DFT results

| formula | space group | functional | calculated band gap [eV] |
|---|---|---|---|
| LiTaO2 | P6_3/mmc | DD-RSH-CAM with spin-orbit coupling | 2.7 |